| Formula | Space group | Case | Theory | Result |
|---|---|---|---|---|
| BiPtAlSe4 | C2/m, No. 12 | - | r2SCAN+rVV10 | mass density 6.61 g/cm^3; ΔE vs. competing phases 116 meV per atom; E_coh 3.85 eV atom⁻¹ |
| La2TiWS6 | P21, No. 4 | - | r2SCAN+rVV10 | enthalpy of formation -1.79 eV atom⁻¹ |
| Ti2Mn2FeAl | Cmcm, No. 63 | (011)-oriented surface | r²SCAN | surface energy σ 2.14 J m⁻² |
| BaGe2O4 | P21/c | - | r²SCAN | volume 18.7 Å3/atom |
| Ga4Bi3As | P-43m, No. 215 | - | G0W0@HSE06 with spin-orbit coupling | E_inv (G0W0, negative for inverted bands) -1.17 eV; G₀W₀ margin of the topological class 1.17 eV; persistent inversion energy in the single-shot GW approximation 0.00 eV |
| Zn2GeO3 | P21 | - | r²SCAN | theoretical direct gap E_g^dir 2.16 eV |
| MoCr2Mn2 | I4/mmm, No. 139 | (101)-oriented surface | r2SCAN+rVV10 | E_vac − E_F 4.01 eV |
| GeTa2Te6 | C2/m, No. 12 | - | r2SCAN+rVV10 | enthalpy of formation -0.31 eV atom⁻¹ |